Calculated properties

## Mg₂Hg₃S₅ (I-4m2, No. 119)
r²SCAN results
hole effective mass mh* harmonically averaged over directions: 0.375 m0

## Li₅PO (P4/mmm, No. 123)
PBEsol+D3(BJ) results
hole effective mass mh* harmonically averaged over directions: 0.365 m0

## SnSi₄O₉ (C2, No. 5), P = 1.5 GPa
HSE results
remark: doubtful
hole effective mass mh* harmonically averaged over directions: 2.638 m0

## AuAlSnSe₄ (I-4, No. 82)
r²SCAN results
remark: doubtful
hole effective mass mh* harmonically averaged over directions: 0.623 m0